AbBcA BaCcB-stacked bilayer Al₂Se₃ (α-In₂Se₃ structure) with the tetrahedral sides facing outward (sites lettered from the bottom, anions in capitals) was studied in HSE06 on r2SCAN+rVV10 geometries (remark: not checked against measurements), where its average electrostatic potential at the top-layer atoms relative to the bottom-layer atoms equals 10.9 mV.
Within HSE06 on r2SCAN+rVV10 geometries, the AbbA BccB stacking configuration of a parallel GaS bilayer (under a vertical pressure of 8 GPa, sites lettered from the bottom, anions in capitals) (remark: not checked against measurements) is found to have an average electrostatic potential at the top-layer atoms relative to the bottom-layer atoms of -26.5 mV.